{"formula": "intermetallic Hf2Zr2Al3", "sg": "P6/mmm, no. 191", "case": "+1% biaxial strain in the (0001) plane", "xc": "N12", "theoretical VBM–CBM gap [eV]": 0.00}
{"formula": "La2N2Te2Ti", "sg": "I4/mmm, no. 139", "xc": "DFT (r2SCAN)", "cell volume per atom [Å³ per atom]": 21.9}
{"formula": "intermetallic Pd2FeCo", "sg": "Imm2, no. 44", "xc": "DFT-PBEsol", "remark": "without LO-TO splitting", "highest phonon wavenumber at q = 0 (without LO–TO splitting) [cm⁻¹]": 287}
{"formula": "Cs2NaScCl6 double perovskite", "sg": "Fm-3m", "case": "+2% biaxial strain in the (001) plane", "xc": "DFT-PBEsol", "cell volume per atom [Å³ per atom]": 29.1}
{"formula": "Zr2AuGa3", "sg": "R-3m", "case": "-1.2% biaxial strain in the (11-20) plane", "xc": "PET-MAD-S 1.6 (machine-learned potential)", "strain energy [meV per atom]": 4.532, "mean in-plane stress (negative in compression) [GPa]": -3.547}
{"formula": "intermetallic Mn5V3", "sg": "Cmmm, no. 65", "xc": "PBEsol+DMFT", "highest long-lived on-site d-electron moment in the paramagnetic (PM) phase [Bohr magnetons]": 3.185, "largest instantaneous d-shell magnetic moment [Bohr magnetons]": 3.457}
{"formula": "francium potassium bromide (Fr3KBr4)", "sg": "Cmmm, no. 65", "case": "+3% uniaxial strain along [010]", "xc": "rSCAN", "average electron effective mass [mₑ]": 0.36}
{"formula": "intermetallic CrCo", "sg": "P-6m2, no. 187", "xc": "DFT (r2SCAN)", "density [g/cm³]": 8.728, "⟨dNN⟩ [Å]": 2.457, "length of lattice vector a [Å]": 2.467, "c lattice constant [Å]": 4.005, "shortest distance between cobalt and a neighbouring atom [Å]": 2.457}
{"formula": "lanthanum molybdenum nitride (LaMoN3)", "sg": "P2_1/m, no. 11", "case": "+2% biaxial strain in the (001) plane", "xc": "hybrid DFT (HSE06)", "cell volume per atom [Å³ per atom]": 17.0}
{"formula": "C7H10O5", "sg": "P2_1, no. 4", "xc": "r2SCAN+D3(BJ)", "remark": "doubtful", "hole eff. mass (directional harmonic avg.) [mₑ]": 7.157}
{"formula": "Pr2O3 (praseodymium(III) oxide)", "sg": "P-3m1, no. 164", "case": "-1.2% biaxial strain in the (11-20) plane", "xc": "DFT-PBEsol", "total magnetic moment per atom [μB/atom]": 0.80}
{"formula": "intermetallic Ru3PtNiAl5", "sg": "P4mm, no. 99", "xc": "HSEsol+SOC", "mean density of states in a window of roughly ±0.2 eV centred on EF [states/eV per atom]": 0.232}
{"formula": "intermetallic IrNi4CuAl4", "sg": "Cm, no. 8", "xc": "PET-OMat-S (machine-learned potential)", "cell volume per atom [Å³ per atom]": 12.3}
{"formula": "cesium lead fluoride (Cs2PbF6)", "sg": "Fm-3m, no. 225", "xc": "DFT-PBEsol", "Voigt–Reuss–Hill shear modulus [GPa]": 5.01, "E_VRH [GPa]": 13.31, "elastic stiffness constant C11 [GPa]": 19.66, "elastic stiffness constant C12 [GPa]": 9.51, "elastic stiffness constant C44 [GPa]": 4.97}
{"formula": "intermetallic V3Mo2Cr4", "sg": "P-3m1, no. 164", "case": "+4.5% shear strain between [1-100] and [11-20]", "xc": "DFT (LDA)", "mean density of states in a window of roughly ±0.2 eV centred on EF [states/eV per atom]": 0.588}
{"formula": "yttrium telluride (Y8Te3)", "sg": "R-3m, no. 166", "xc": "mBEEF", "mean density of states in a window of roughly ±0.4 eV centred on EF [states/eV per atom]": 1.084}
{"formula": "Ag2CoGeSe4", "sg": "Pmn2_1, no. 31", "xc": "hybrid DFT (HSE06)", "remark": "not the ground state", "cell volume per atom [Å³ per atom]": 25.0}
{"formula": "Se2Sn2Te3Zn3", "sg": "C2/m, no. 12", "xc": "DFT (LDA)", "mean density of states in a window of roughly ±0.2 eV centred on EF [states/eV per atom]": 0.163}
{"formula": "Ti2SiGeO8", "sg": "I-4m2", "xc": "DFT (r2SCAN)", "hole eff. mass (directional harmonic avg.) [mₑ]": 1.955, "Voigt–Reuss–Hill shear modulus [GPa]": 92.96, "E_VRH [GPa]": 246.6, "elastic stiffness constant C11 [GPa]": 383.8, "elastic stiffness constant C12 [GPa]": 129.1}
{"formula": "ZrSnPt2Se8", "sg": "P1", "xc": "hybrid DFT (HSE06)", "theoretical VBM–CBM gap [eV]": 1.09}
{"formula": "intermetallic Sc3CuAu", "sg": "P2/m, no. 10", "xc": "hybrid DFT (HSE06)", "theoretical VBM–CBM gap [eV]": 0.00}
{"formula": "MgLa2ZrO6", "sg": "R-3", "case": "+0.5% biaxial strain in the (0001) plane", "xc": "DFT-PBEsol", "photon energy at which the absorption coefficient reaches 10 μm⁻¹ [eV]": 4.650, "reflectance R at λ = 589 nm [%]": 15.82, "refractive index at 589 nm": 2.321, "absorption index k at 589 nm": 0.000, "refractive index at 193 nm": 2.490, "absorption index k at 193 nm": 1.063}
{"formula": "intermetallic AuSnBi", "sg": "C2, no. 5", "xc": "DFT (r2SCAN)", "theoretical VBM–CBM gap [eV]": 0.00}
{"formula": "LaY4", "sg": "R-3m", "xc": "PET-OMat-S (machine-learned potential)", "elastic stiffness constant C44 [GPa]": 15.72, "Hill-averaged Poisson ratio": 0.280, "longitudinal sound speed in the polycrystalline material [km s⁻¹]": 3.389, "speed of sound (shear waves, polycrystal) [km s⁻¹]": 1.874, "Debye temperature ΘD from the average sound velocity [K]": 193.1}